compound & space group & system & experiment & theory & remark & result \\
\hline
orthorhombic tridymite (O₂Si) & C222₁ & - & O2Si (phase not stated): band gap = 9.0 eV (indirect) & HSE06@PBE & - & theoretical band gap 7.42 eV \\
LiCrS2 & C2/m & -0.8% biaxial strain in the (001) plane & - & DFT-r2SCAN & - & net magnetic moment 0.00 μB/atom \\
Bi₄GeSe₈Sn & C2/m & - & - & DFT (LDA) & - & bulk modulus 48 GPa \\
Br₂LaZr & R3m & (0001) in-plane biaxial strain of +0.5% & - & PBE+D3(BJ) & - & lattice constant a 3.707 Å; lattice constant c 29.27 Å; density 5.576 g/cm³; mean distance to the nearest neighbour 2.914 Å; shortest distance from Zr to its first shell of neighbours 2.787 Å; longest distance from Zr to its first shell of neighbours 2.787 Å \\
PtS₂Se₂Zr & P3̄m1 & at the lattice parameters of TiPtS₂Se₂ & - & rev-vdW-DF2 & - & mean distance to the nearest neighbour 2.523 Å; mean distance from the Zr site to its 6 nearest neighbours 2.553 Å \\
Ga₃LuO₆ & R3 & - & - & MACE-MPA-0 (machine-learned potential) & without LO-TO splitting & highest zone-center phonon frequency 631 cm-1 \\
P & Cmce & under biaxial strain of +1% in the (010) plane, other dimensions fixed & - & TPSS & - & density of states within about 0.2 eV of the Fermi level 0.035 states/eV per atom \\
CdCl2 & R-3m & +1.5% biaxial strain in the (0001) plane, other dimensions held & - & rev-vdW-DF2 & - & lowest optical phonon at the zone centre (negative if imaginary) 123.8 cm⁻¹ \\
CoBr2 & - & sheet & - & DFT-HSE06 & - & ionization energy 7.38 eV \\
Ti3MoCo2 & Fmm2 & +1% uniaxial strain along [100] & - & DFT-PBE & - & density of states within about 0.2 eV of the Fermi level 1.290 states/eV per atom; energy relative to the unstrained cell 0.736 meV/atom; uniaxial stress, positive in tension 1.981 GPa \\
rock-salt InAs & Fm-3m & - & - & DFT (LDA) & - & density of states within about 0.2 eV of the Fermi level 0.554 states/eV per atom; mean Fermi velocity 8.666 10⁵ m/s \\
Pt₂Si₂Th & P4/nmm & (001) in-plane biaxial strain of -3% & - & DFT-r2SCAN & - & lowest optical phonon at the zone centre (negative if imaginary) 62.66 cm⁻¹ \\
Pd4InBi & P-6m2 & - & - & PET-OMat-S (machine-learned potential) & without LO-TO splitting & highest zone-center phonon frequency 172 cm-1 \\
PbSeSnTe & P4/mmm & uniaxially strained by -3% along [001] & - & DFT-PBEsol & - & energy relative to the unstrained cell 12.71 meV/atom; uniaxial stress, positive in tension -4.787 GPa \\
Cl₃Cs₂I₃Si & R3m & - & - & DFT-PBEsol & - & formation energy -1.34 eV/atom \\
N₄PSc₄Ti & Cm & (100) in-plane biaxial strain of -3% & - & DFT-PBEsol & - & volume 11.6 Å³/atom \\
Mn₂Th & P6₃/mmc & opposite spins on successive (112̄0) layers & - & DFT-PBEsol & - & lattice constant a 5.174 Å; lattice constant c 8.408 Å; density 11.54 g/cm³; mean distance to the nearest neighbour 2.695 Å \\
Zr3CN & R3c & +1% biaxial strain in the (0001) plane & - & DFT-PBEsol & - & volume 14.8 Å³/atom \\
CaF2-type NiSi₂ & - & - & - & DFT-PBE & - & density of states within about 0.2 eV of the Fermi level 0.298 states/eV per atom; mean Fermi velocity 6.909 10⁵ m/s; shear modulus (Hill average) 47.19 GPa; Young's modulus (Hill average) 127.6 GPa; elastic constant C11 178.8 GPa; elastic constant C12 125.7 GPa \\
ordered NiGe₀.₅Si₀.₅ & Pmc2₁ & (001) in-plane biaxial strain of +3% & - & DFT-PBEsol & - & volume 12.9 Å³/atom \\
ordered Ge₀.₅Si₀.₅O₂ & F4̄3m & - & - & rigid-ion Morse (force field) & - & volume 18.9 Å³/atom \\
As₂Ga₃Sb & Imm2 & (100) in-plane biaxial strain of -3% & - & MACE-MPA-0+D3(BJ) (machine-learned potential) & - & lowest optical phonon at the zone centre (negative if imaginary) 59.93 cm⁻¹ \\
HfN₃Zr₂ & P3̄m1 & - & - & DFT-PBE & - & lattice constant a 3.235 Å; lattice constant c 7.942 Å; density 9.299 g/cm³; mean distance to the nearest neighbour 2.273 Å \\
OPtS & Cmmm & - & - & DFT-PBE & - & density of states within about 0.2 eV of the Fermi level 0.647 states/eV per atom \\
SiTiV & F4̄3m & - & - & PW91 & - & density of states within about 0.2 eV of the Fermi level 0.983 states/eV per atom; mean Fermi velocity 3.498 10⁵ m/s; spin polarisation near the Fermi level -21.41 %; largest spin moment on one atom 2.665 μB \\
ordered Zr₀.₅Hf₀.₅Se₂ & P4/mmm & - & - & DFT-PBEsol & - & density 7.104 g/cm³; mean distance to the nearest neighbour 2.806 Å; lattice constant a 4.591 Å; lattice constant c 6.496 Å; mean distance from the Se site to its 4 nearest neighbours 2.812 Å \\
ordered Sn₀.₅Ge₀.₅ & P6₃mc & - & - & DFT (LDA) & - & density 5.727 g/cm³; mean distance to the nearest neighbour 2.618 Å; lattice constant a 4.269 Å; lattice constant c 7.029 Å; mean distance from the Sn site to its 4 nearest neighbours 2.622 Å \\
WTi2 & I4/mmm & -0.75% biaxial strain in the (001) plane & - & EAM (force field) & doubtful: it relaxed to a cell whose proportions differ from the given one's by over 8% & volume 16.9 Å³/atom \\
H₃MnNa & Pm3̄m & (111) in-plane biaxial strain of -0.75% & - & SevenNet-0 (machine-learned potential) & not the ground state & volume 9.0 Å³/atom \\
O₆SnSr₂Zr & C2/m & (001) in-plane biaxial strain of -0.75% & - & DFT-PBE & doubtful & hole mass (harmonic mean over directions) 2.165 m_e \\
Er₃Hf₆Mo₄Ni & P6₃/mmc & - & - & DFT-PBE & - & formation energy -0.08 eV/atom \\
Hf3Zr3N4O6 & Cm & +3% uniaxial strain along [010] & - & DFT-r2SCAN & doubtful & hole mass (harmonic mean over directions) 2.596 m_e \\